Simulation summary

## Si(110) with an overlayer of SiO₂, Si atom (bonded to 3 Si at 2.34 to 2.39 Å; 2.1 Å from the defect's centre; 6.7 Å into the Si from the interface) at a Si vacancy (charge -1; spin moment 1 μB; 6.7 Å into the Si from the interface) in a stack
r2SCAN ΔSCF on HSE06 geometries results
remark: atoms' shifts narrowly missed their lab check; one small model of the interface; the mean of any spin-split line; the frozen core made Si's shifts 12% too large in test molecules; not converged with the cell's size
Si 2p core-level binding-energy shift ΔEB from the average peak position inside the pristine silicon: -1.16 eV